First-principles data

With r²SCAN+rVV10, we obtain for the reaction NH2(surface) + HBr(g) → Br(surface) + NH3(g) on Br-substituted AlN(0001) (3.0 NH₂ replaced per nm², top Al initially 75% NH₂-capped and 25% NH₃-capped) (A = 1.00 nm² per surface cell) (remark: not checked against measurements; a rebuilt layer, which a real surface needn't reach; the polar slab has an unscreened field) a mean ΔE_rxn from zero up to this coverage of -0.88 eV and a mean differential reaction energy over the coverage step from 1.0 per nm² to this coverage of -0.85 eV.
With GGA-PBEsol, we obtain for the Zr_Sc defect in L12 scandium trialuminide (remark: not checked against measurements) a formation energy relative to the unstrained crystal at -1.5% hydrostatic volume strain of -2 meV, a formation energy relative to the unstrained crystal at +1.5% hydrostatic volume strain of 4 meV, a formation energy relative to the unstrained crystal at -2% biaxial strain in the (001) plane of -5 meV, a formation energy relative to the unstrained crystal at +2% biaxial strain in the (001) plane of 6 meV, a formation energy change ΔE_form (uniaxial stress ∥ [100], -1% strain) of -1 meV and a formation energy change ΔE_form (uniaxial stress ∥ [100], +1% strain) of 1 meV.
Calculations on an adlayer of CoCp on Si-terminated CoSi2(111) (lateral cell area: 1.49 nm²) with r²SCAN+rVV10//rev-vdW-DF2 (remark: not checked against measurements; may be too high, as it was run without spin) yield an E_f per adsorbate at 0.7 nm⁻² (average, referenced to Co(s), CH₄(g) and H₂(g)) of 4.66 eV, an E_f per adsorbate at 1.3 nm⁻² (average, referenced to Co(s), CH₄(g) and H₂(g)) of 4.74 eV, an E_f per adsorbate at 2.0 nm⁻² (average, referenced to Co(s), CH₄(g) and H₂(g)) of 4.83 eV, an E_f per adsorbate at 2.7 nm⁻² (average, referenced to Co(s), CH₄(g) and H₂(g)) of 4.96 eV, an E_f per adsorbate at 3.4 nm⁻² (average, referenced to Co(s), CH₄(g) and H₂(g)) of 5.69 eV and an E_f per adsorbate at 4.0 nm⁻² (average, referenced to Co(s), CH₄(g) and H₂(g)) of 6.09 eV.
With r²SCAN+rVV10//rev-vdW-DF2, we obtain for decomposition of surface-bound Nb(CH₃O) to Nb* and CH₃O* on Si-terminated NbSi₂ (101̄2) (remark: this method puts whole depositions too far uphill; the surface itself rearranges) a ΔE_r (each adsorbed species calculated separately) of 0.28 eV.
With ωB97M-V//ωB97X-D3(BJ), we obtain for the gas-phase dissociative ionization e⁻ + MoBr2(CO)3 → MoBr(CO)3⁺ + Br + 2 e⁻ (remark: not checked against measurements; far from the other functionals; a ground state's spin is unsure) an E_th (thermochemical, 0 K) of 10.59 eV.
Calculations on the reaction 3 Ir(acac)(CO)2(g) + 10 SiH3Cl(g) → Ir3Si5(s) + 3 CH3C(O)CHCCH2(g) + 5 SiCl2(g) + 3/2 CO2(g) + 9/2 CO(g) + 15 H2(g) + 3/2 H2O(g) (acac: acetylacetonate) with rev-vdW-DF2 (remark: this method missed its lab check, putting depositions too far uphill) yield a ΔE_elec of reaction of 8.73 eV, a reaction free energy ΔG(T = 200 °C, p_i = 1 bar for each gas) of -3.60 eV, a reaction free energy ΔG(T = 300 °C, p_i = 1 bar for each gas) of -5.88 eV and a reaction free energy ΔG(T = 400 °C, p_i = 1 bar for each gas) of -8.18 eV.
Calculations on gaseous HfCl2 (name: hafnium dichloride) with ωB97X-D3(BJ) yield a distance from central Hf to ligand Cl of 2.325 Å and a θ_Cl-Hf-Cl of 166 deg.
With GGA-PBEsol, we obtain for magnesium- and titanium-codoped wurtzite AlN, with 16.7% and 16.7% of cation sites occupied, respectively ((0001) monodomain film, in-plane biaxial strain -3%, a single quasi-random Al₃₂Mg₈Ti₈N₄₈ configuration) (remark: the same calculation in r2SCAN+rVV10 missed its lab check) a d33,eff of a clamped film along the film normal of 3.56 pm/V.
Calculations on the (1 0 0) antiphase boundary with Al excess and displacement vector 1/2[1 1̄ 1] in CsCl-structured OsAl with GGA-PBEsol (remark: not checked against measurements) yield a γ_APB, Δμ_Al = 0 relative to elemental Al of -1.173 J/m^2.
Calculations on the reaction Ge2H6 → GeH2(GeH3)* + H* on Cl-covered Si₀.₅Ge₀.₅(100)-(2×1) in which both atoms of every dimer carry one Cl each (slab cell with a surface area of 1.22 nm²) with ωB97M-V//r²SCAN+rVV10 (remark: not checked against measurements; one random arrangement of the alloy) yield a ΔE, separated reactants → adsorbed products of 0.07 eV.
Calculations on the pre-reaction complex of the gas-phase protolysis TiCl₄ + CH₃OH → Ti(CH₃O)Cl₃ + HCl (multiplicity: singlet) with ωB97X-D3(BJ) yield a r(Ti–Cl) of the scissile bond of 2.21 Å, a Mayer bond order (MBO) of the Ti–Cl bond cleaved during the reaction of 1.07, a r(H–O) of the scissile bond of 0.97 Å, a Mayer bond order (MBO) of the H–O bond cleaved during the reaction of 0.94, a Ti–O separation for the bond created by the reaction of 2.23 Å and a Ti–O Mayer BO (bond made in the reaction) of 0.31.
Calculations on the gas-phase electron-impact dissociative ionization GeHCl₂ + e⁻ → H⁺ + GeCl₂ + 2e⁻ with ωB97M-V//ωB97X-D3(BJ) (remark: not checked against measurements) yield an E_th (thermochemical, 0 K) of 14.69 eV.
Calculations on a Si dangling bond (Si₂Ge back-bonds) near the interface of SiO₂ with Si₀.₅Ge₀.₅(001) strained to the Si lattice (0.8 Å into the Si0.5Ge0.5 from interface 2, total charge 0, reaction: Si• + H2O → Si-OH + H) with r²SCAN+rVV10 (remark: one path at one site in one model; the released atom ends up bonded, not free; not checked against measurements) yield a forward barrier height of 1.04 eV, a backward barrier of 1.63 eV and an energy of reaction (final minus initial state) of -0.60 eV.
With r²SCAN+rVV10//rev-vdW-DF2, we obtain for CH₂CNHCH₂(ads) → CH₂CNHCH(ads) + H(ads) on the Ru(0001) surface (remark: not checked against measurements) a ΔE_r (each adsorbed species calculated separately) of -0.20 eV.
With PBEsol + harmonic transition-state theory on rescaled r²SCAN geometries and vibrations, we obtain for helium interstitial migration in Mo (molybdenum) in Im3̄m (helium pressure of 1 bar, dilute limit assumed, ignoring compound formation) (remark: not checked against measurements; rough, as the barrier is comparable to kT) a common logarithm of the permeability coefficient in atoms per metre per second at 100 °C of -55.3, a common logarithm of the permeability coefficient in atoms per metre per second at 400 °C of -23.4 and a common logarithm of the permeability coefficient in atoms per metre per second at 800 °C of -8.6.
Calculations on a suspended (110)-oriented film, 0.63 nm in thickness, of RhAl (rhodium aluminide) in Pm3̄m (thickness: 3 atomic layers, adsorbate: F (ordered, top side only), coverage: 8 atoms/nm²) with RPBE on rescaled r²SCAN geometries (remark: this method missed its lab check on elements' work functions) yield a mean work function φ (upper and lower surfaces) of 5.61 eV.